{"formula": "monoclinic Ga₄N₂PSb", "sg": "Cm", "xc": "MS0", "DOS within ~0.2 eV of EF [states/eV per atom]": 0.128}
{"formula": "Ti2VRuN4", "sg": "P-6m2", "xc": "HSE06", "DOS within ~0.2 eV of EF [states/eV per atom]": 0.215}
{"formula": "tetragonal Na₅CuN₂", "sg": "I4/mmm", "case": "ε_[001] = -0.5%, uniaxial", "xc": "mBEEF", "DOS within ~0.2 eV of EF [states/eV per atom]": 0.305, "E(ε) − E(0) [meV atom⁻¹]": 0.295, "longitudinal stress in uniaxial tension (+) or compression (−) [GPa]": -0.529}
{"formula": "VMnAl2", "sg": "P4/mmm", "case": "+1.5% biaxial strain in the (001) plane", "xc": "PBEsol+SOC", "DOS within ~0.2 eV of EF [states/eV per atom]": 0.680, "maximum atom-resolved spin moment [Bohr magnetons]": 2.168, "maximum on-site orbital magnetic moment (absolute value) [Bohr magnetons]": 0.027}
{"formula": "tetragonal Pd₂NiGa", "sg": "P4/mmm", "xc": "SCAN", "DOS within ~0.2 eV of EF [states/eV per atom]": 0.619, "avg. Fermi velocity vF [10⁵ m/s]": 3.228, "spin polarization P close to the Fermi level [%]": -66.76, "maximum atom-resolved spin moment [Bohr magnetons]": 0.671}
{"formula": "Hf3S4Te2", "sg": "P-3m1", "xc": "r2SCAN+rVV10", "DOS within ~0.2 eV of EF [states/eV per atom]": 0.197}
{"formula": "tetragonal Ni₅Ag₄", "sg": "I4/m", "xc": "r²SCAN", "DOS within ~0.2 eV of EF [states/eV per atom]": 0.786, "spin polarization P close to the Fermi level [%]": -63.05, "maximum atom-resolved spin moment [Bohr magnetons]": 0.762}
{"formula": "Pt3Ga2", "sg": "P-3m1", "xc": "r²SCAN", "DOS within ~0.2 eV of EF [states/eV per atom]": 0.411}
{"formula": "rhombohedral ordered Sn₀.₅Ge₁.₅C₃", "sg": "R3m", "xc": "r²SCAN", "DOS within ~0.2 eV of EF [states/eV per atom]": 0.159}
{"formula": "tetragonal Ba₂TaO₄", "sg": "I4/mmm", "case": "ε_[001] = +1.6%, uniaxial", "xc": "r²SCAN", "DOS within ~0.2 eV of EF [states/eV per atom]": 0.315, "E(ε) − E(0) [meV atom⁻¹]": 2.217, "longitudinal stress in uniaxial tension (+) or compression (−) [GPa]": 2.488}
{"formula": "tetragonal Ir₃Co₄Rh", "sg": "P4mm", "case": "external pressure of 3 GPa", "xc": "r²SCAN", "DOS within ~0.2 eV of EF [states/eV per atom]": 1.042, "spin polarization P close to the Fermi level [%]": -34.39, "maximum atom-resolved spin moment [Bohr magnetons]": 2.019}
{"formula": "Y2Pt3Pd3", "sg": "Pmmm", "case": "on the lattice of Sc2Pt3Pd3", "xc": "PBEsol", "DOS within ~0.2 eV of EF [states/eV per atom]": 0.684}